DFT results

BEEF-vdW predicts that an antimony substitutional on manganese in full-Heusler AlCo2Mn (1 in 8) has an average DOS within approximately ±0.4 eV of the Fermi level of 0.647 states/eV per atom, a spin polarization near the Fermi level of 52.43 %, a total magnetic moment per cell of 30.26 μB and a largest local spin magnetic moment μ_spin of 2.833 μB.

DFT-HSE06 predicts that a neutral Ta vacancy (site 2 of 3) in Ta6CN2 (P-3m1) (36-atom cell) has an average DOS within approximately ±0.4 eV of the Fermi level of 0.325 states/eV per atom.

DFT (LDA) gives WSnS4 (C2/m) an average DOS within approximately ±0.4 eV of the Fermi level of 0.416 states/eV per atom.

r2SCAN+rVV10 gives Ni5Rh4Cr4 (I4/m) an average DOS within approximately ±0.4 eV of the Fermi level of 1.194 states/eV per atom.

DFT-r2SCAN predicts that neutral krypton at an interstitial site in AuHf4C2S (P-6m2) (32-atom cell) has an average DOS within approximately ±0.4 eV of the Fermi level of 0.309 states/eV per atom.

GAM predicts that Al2Ir2FeMnHf2 (P-4m2) (remark: doubtful) has an average DOS within approximately ±0.4 eV of the Fermi level of 0.738 states/eV per atom, a spin polarization near the Fermi level of 7.74 % and a largest local spin magnetic moment μ_spin of 3.190 μB.

PBEsol+SOC gives Al5Ni3Co2 (C2/m) an average DOS within approximately ±0.4 eV of the Fermi level of 0.588 states/eV per atom.

DFT-PBEsol gives a tin substitutional on iridium in CuIrCa2N (P4/mmm) (1 in 6) an average DOS within approximately ±0.4 eV of the Fermi level of 0.352 states/eV per atom.

DFT-PBEsol gives a neutral Cr-on-Al antisite in CrPt2Al (P4/mmm) (32-atom cell) (remark: doubtful) an average DOS within approximately ±0.4 eV of the Fermi level of 0.588 states/eV per atom, a spin polarization near the Fermi level of 36.03 %, a total magnetic moment per cell of 25.76 μB and a largest local spin magnetic moment μ_spin of 3.133 μB.

DFT-PBEsol predicts that a gold substitutional on copper (next to 8 Al and 4 Pt) in Al3Cu2Pt3 (P4mm) (1 in 8) has an average DOS within approximately ±0.4 eV of the Fermi level of 0.374 states/eV per atom.

DFT-r2SCAN predicts that a neutral missing gold atom in Au2IrSc (P4/mmm) (32-atom cell) has an average DOS within approximately ±0.4 eV of the Fermi level of 0.237 states/eV per atom.

vdW-DF3-opt2 predicts that an antimony substitutional on hafnium in Hf2Ge (I4/mcm) (1 in 16) has an average DOS within approximately ±0.4 eV of the Fermi level of 0.449 states/eV per atom.

DFT-HSE06 predicts that ordered Zr0.5Ti0.5Te2 (P2/m) has an average DOS within approximately ±0.4 eV of the Fermi level of 0.259 states/eV per atom.

HSE12 gives neutral hydrogen at an interstitial site in Co3Rh3MoTa (P-6m2) (24-atom cell) (remark: doubtful: the result may have an error that comes from the set-up or the analysis) an average DOS within approximately ±0.4 eV of the Fermi level of 0.266 states/eV per atom.

DFT-PBEsol predicts that Zr4CoP (P4/mcc) has an average DOS within approximately ±0.4 eV of the Fermi level of 0.983 states/eV per atom.

r2SCAN+D3(BJ)-ATM predicts that a neutral missing hafnium atom (14-fold site) in InHf3N (Cmcm) (30-atom cell) has an average DOS within approximately ±0.4 eV of the Fermi level of 0.479 states/eV per atom.